First-principles data

According to r2SCAN+rVV10, a surface Zn atom (bonded to 3 O, and to C of the adsorbate; 1.7 Å below the adsorbate-free surface's top heavy atom) beside intact adsorbed Pt(MeCp)Me3 on bare a-InGaZnO4 surface (coverage = 0.86/nm2) (remark: one small patch, and a learned potential made the glass) has a shortest bond length Zn-O of 1.90 Å, a longest bond length Zn-O of 1.99 Å and a bond length Zn-C (to the adsorbate) of 2.25 Å.
According to r2SCAN+rVV10, a surface Zn atom (bonded to 3 O, and to N of the adsorbate; 0.1 Å above the adsorbate-free surface's top heavy atom; one of 2 alike) beside the adsorbed product of the step Hf(NEtMe)4 → Hf(NEtMe)3* + NEtMe* on clean (10-10) surface of wurtzite ZnO (coverage = 0.75/nm2) (remark: the product may have lower forms) has a shortest bond length Zn-O of 1.94 Å, a longest bond length Zn-O of 2.03 Å and a bond length Zn-N (to the adsorbate) of 2.05 Å.